First-principles data

amorphous WO$_{3}$ with an OH density of 4.1 nm⁻², as a model of native W oxide, reaction O-[C4H13NSi]* + MoO2Cl2 → O-MoOCl2(O[C4H13NSi])* at a full inhibitor layer of bis(dimethylamino)dimethylsilane (bound by SiMe2(NMe2)2 + 2 H* → SiC4H13N* + C2H7N; 2.0 per nm²), less one molecule per cell,, 1.46 nm² slab cell, gas phase at 10 Pa | transition-state theory on r2SCAN+rVV10 (remark: not checked against measurements; one patch of a glass that a learned potential made; with estimated vibrations) | log10(ν / s⁻¹) of the reaction out of the adsorbed state at 400 °C 13.2 | log10 of the forward rate constant from the adsorbed state (s⁻¹) at 400 °C -1.1